Simulation summary

When a sheet of ZrSnS4 (space group P2/m) (3 layers) is calculated with PBE+D3(BJ), the mean distance to the nearest neighbour is 2.554 Å, the height between the outermost atoms is 14.51 Å and the mean spacing of the layers is 5.780 Å.
We ran PBEsol on AsGaNi2(100) surface (space group Pmn2_1) (3.4 Å thick film) and found that its mean distance to the nearest neighbour is 2.330 Å, its distance between the film's outermost nuclei is 2.597 Å and its shortest distance between two atoms is 2.313 Å.
We ran PBEsol on the (100) surface of Ni3AuIn2 (space group I4mm) (3.9 Å film) and found that its mean distance to the nearest neighbour is 2.448 Å, its distance between the film's outermost nuclei is 2.301 Å and its shortest distance between two atoms is 2.295 Å.
We ran PBEsol on the (100) surface of HfTiSi2 (space group Pmn21) (5.5 Å film) and found that its mean distance to the nearest neighbour is 2.481 Å, its distance between the film's outermost nuclei is 3.931 Å and its shortest distance between two atoms is 2.387 Å.
When CoFeNiPt(110) surface (space group P4mm) (7.3 Å thick film) is calculated with LDA, the mean distance to the nearest neighbour is 2.383 Å, the distance between the film's outermost nuclei is 5.629 Å and the shortest distance between two atoms is 2.271 Å.
When Heusler AlMnNi2(110) surface (6.1 Å thick film) is calculated with PBEsol, the mean distance to the nearest neighbour is 2.427 Å, the distance between the film's outermost nuclei is 4.140 Å and the shortest distance between two atoms is 2.370 Å.
We ran PBE on the (010) surface of Cd3HgS2Se2 (space group Cm) (4.3 Å film) and found that its mean distance to the nearest neighbour is 2.520 Å, its distance between the film's outermost nuclei is 2.918 Å and its shortest distance between two atoms is 2.477 Å.
When the (11-20) surface of MgSnCTe (space group R3m) (3.9 Å film) is calculated with PBE, the mean distance to the nearest neighbour is 2.249 Å, the distance between the film's outermost nuclei is 3.036 Å and the shortest distance between two atoms is 2.043 Å.